Calculated properties

transition-state theory on rev-vdW-DF2//r2SCAN+rVV10 run on clean Si(001)-(2×1) surface, reaction AsH3(g) → AsH2* + H* (dissociative adsorption) at neighbouring atoms of two dimers in one row (bare Si and bare Si), in-plane supercell area 2.36 nm² (remark: r2SCAN+rVV10 missed its lab check on barriers; a state with two lone dangling bonds may have a lower, spin-polarized form) finished: log10(k/s⁻¹) from the adsorbed state at 400 °C = 11.1, log10(k/s⁻¹) from the adsorbed state at 600 °C = 11.4, log10(k/s⁻¹) from the adsorbed state at 800 °C = 11.6, log10(k/s⁻¹) from the adsorbed state at 1000 °C = 11.8
transition-state theory on rev-vdW-DF2//r2SCAN+rVV10 run on Nb(110) with its terrace covered by 4.9 Cl per nm², etch step *NbCl2 + *Cl → NbCl3(g) (the Nb is an adatom, and takes Cl from the terrace), 1.23 nm² slab cell (remark: not checked against measurements; the products lie above the transition state; the saddle may be that of another motion) finished: log10 of the first-order rate constant k (s⁻¹) for crossing the barrier at 25 °C = 4.6, log10 of the first-order rate constant k (s⁻¹) for crossing the barrier at 250 °C = 8.2, log10 of the first-order rate constant k (s⁻¹) for crossing the barrier at 600 °C = 10.0